When the reaction SiH2Cl2(g) → SiH2Cl* + Cl* (dissociative adsorption; SiH2Cl goes to the Si rest atom and Cl to the Si adatom) at an adatom and the nearest rest atom (bare Si and bare Si) on clean Si(111)-(2×2) adatom reconstruction (lateral cell area of 1.54 nm²) is calculated with transition-state theory on r2SCAN+rVV10 (remark: this method missed its lab check on barriers), the log10 of the rate constant of crossing the barrier in s⁻¹ (from the adsorbed state, 800 °C) is 10.3 and the log10 of the rate constant of crossing the barrier in s⁻¹ (from the adsorbed state, 1000 °C) is 10.5. We ran transition-state theory on r2SCAN+rVV10 on the etch step (*O)3ZrF + HF(g) → (*O)2ZrF2···*OH (HF adding across the Zr-O back bond; Zr in place of the reacting Si atom) on α-cristobalite SiO$_{2}$(101) surface with 4.9 single silanols/nm² (1.63 nm² slab model) (remark: this method missed its lab check on barriers; a lower adsorbed state, with the proton already passed, may exist; a lower path may exist) and found that its log10 of the rate constant of crossing the barrier in s⁻¹ (from the adsorbed state, 25 °C) is 6.8, its log10 of the rate constant of crossing the barrier in s⁻¹ (from the adsorbed state, 250 °C) is 9.5 and its log10 of the rate constant of crossing the barrier in s⁻¹ (from the adsorbed state, 600 °C) is 10.9. We ran transition-state theory on ωB97M-V//r2SCAN+rVV10 on the reaction F* + H* → HF(g) (recombinative desorption) at the two atoms of one dimer (Ge-F and Ge-H) on otherwise H-terminated Si(001)-(2×1) (lateral cell area of 2.36 nm²) (remark: r2SCAN+rVV10 missed its lab check on barriers) and found that its log10 of the rate constant of crossing the barrier in s⁻¹ (400 °C) is -1.5, its log10 of the rate constant of crossing the barrier in s⁻¹ (600 °C) is 1.9, its log10 of the rate constant of crossing the barrier in s⁻¹ (800 °C) is 4.0 and its log10 of the rate constant of crossing the barrier in s⁻¹ (1000 °C) is 5.5.